Computed values

GeSi₂N₄ (space group Pm, monoclinic), neutral N monovacancy (site 2 of 8), 28-atom cell, from the pure elements
functional: revPBE+D3(BJ)
remark: doubtful: it includes the strain energy of another functional's geometry
formation energy: 3.38 eV

trigonal elemental selenium (space group P3₂21, trigonal), neutral F interstitial, 27-atom cell, from the pure elements
functional: PBE+D3(BJ)
remark: doubtful
formation energy: -0.38 eV

NbMoS₂Se₂ (space group P-6m2, hexagonal), neutral S monovacancy, 24-atom cell, from the pure elements
functional: PET-OMAD-S (machine-learned potential)
remark: doubtful: it includes the strain energy of another functional's geometry
formation energy: 2.81 eV

V₄C₃N (space group Pm-3m, cubic), neutral C monovacancy, 32-atom cell, from the pure elements
functional: MACE-MPA-0 (machine-learned potential)
formation energy: -0.99 eV